Calculated properties

compound; space group; method; result
tetragonal Zr2CoPt9; P4/mmm, tetragonal; r2SCAN meta-GGA; "Zr 4d PDOS at EF (states/eV/Zr atom) 0.20; Co 3d PDOS at EF (states/eV/Co atom) 0.49; Pt 5d PDOS at EF (states/eV/Pt atom) 0.61"
Ti4V3Co5; Amm2; r2SCAN meta-GGA; "Ti 3d PDOS at EF (states/eV/Ti atom) 1.02; V 3d PDOS at EF (states/eV/V atom) 0.85; Co 3d PDOS at EF (states/eV/Co atom) 0.69"
orthorhombic La3Cu2In9; Immm, orthorhombic; r2SCAN meta-GGA; "La 5d PDOS at EF (states/eV/La atom) 0.90; La 4f PDOS at EF (states/eV/La atom) 0.085; Cu 3d PDOS at EF (states/eV/Cu atom) 0.10; In 5s PDOS at EF (states/eV/In atom) 0.057; In 5p PDOS at EF (states/eV/In atom) 0.21"
rhombohedral Ca3YAl8; R3m, rhombohedral; r2SCAN meta-GGA; "Ca 3d PDOS at EF (states/eV/Ca atom) 0.37; Y 4d PDOS at EF (states/eV/Y atom) 0.76; Al 3p PDOS at EF (states/eV/Al atom) 0.29"